DFT results

We ran WC on SnPbSeTe in No. 5 and found that its average volume per atom is 31 Å³/atom. When LaCdSi2 in No. 164 is calculated with r2SCAN, the formation energy is -0.4 eV per atom. We ran PBEsol on CaZn3S4 in No. 38 and found that its lowest zone-center optical phonon frequency (negative if imaginary) is 39.74 1/cm, its relative permittivity εr (electronic contribution, averaged over directions) is 5.671 and its orientationally averaged refractive index in the long-wavelength limit is 2.381. We ran optB86b-vdW on Sr2Ir2InSi in P4mm and found that its average volume per atom is 24 Å³/atom. We ran PET-OMAD-S (machine-learned potential) on CaY2O4 in No. 63 and found that its average volume per atom is 14 Å³/atom. We ran r²SCAN+rVV10 on ZrNi2In3 in No. 191 and found that its theoretical band gap is 0.0 eV. We ran r2SCAN on Sc9Hf2Zr in No. 71 (remark: without LO-TO splitting) and found that its highest optical phonon frequency at Γ is 209 1/cm. We ran HSE06 on K2Ba2BiSb in No. 115 (-2.25% biaxial strain in the (100) plane) and found that its theoretical band gap is 1.5 eV. We ran PET-OMAD-S (machine-learned potential) on half-Heusler ZrIrAs and found that its Hill-averaged shear modulus GH is 46.92 GPa, its modulus of elasticity (Hill average) is 127.6 GPa, its elastic constant C11 is 198.2 GPa, its elastic constant C12 is 128.0 GPa, its elastic constant C44 is 56.98 GPa and its νH is 0.359. We ran r2SCAN on Rb3KI4 in No. 65 (-1% biaxial strain in the (001) plane) and found that its cell parameter a is 10.26 Å, its cell parameter along the b axis is 14.51 Å, its lattice parameter c is 5.221 Å, its ρ_calc is 3.431 g cm⁻³, its ⟨dNN⟩ is 3.607 Å and its minimum first-shell distance around K is 3.567 Å. When Pb2MgSSe2 in No. 44 is calculated with r2SCAN, the average volume per atom is 26 Å³/atom. When Ba2In2O5 in No. 123 is calculated with LDA, the Hill-averaged shear modulus GH is 33.77 GPa, the modulus of elasticity (Hill average) is 92.28 GPa, the elastic constant C11 is 179.9 GPa, the elastic constant C12 is 164.9 GPa and the elastic constant C13 is 65.91 GPa. When LiIn2NbO6 in No. 146 is calculated with r2SCAN, the ρ_calc is 5.824 g cm⁻³, the ⟨dNN⟩ is 1.983 Å, the cell parameter a is 5.361 Å, the lattice parameter c is 14.62 Å and the In-site bond length averaged over the 6 nearest neighbours is 2.186 Å. When HfZr2NbN4 in No. 47 is calculated with PBEsol, the Debye temperature (elastic) is 618.5 K. We ran r²SCAN+D3(BJ) on HfSnPt3Se10 in No. 156 (at 1.5 GPa) (remark: without LO-TO splitting) and found that its highest optical phonon frequency at Γ is 267 1/cm. When MgSn2S2Se in No. 71 is calculated with r²SCAN+rVV10, the formation energy is -0.8 eV per atom.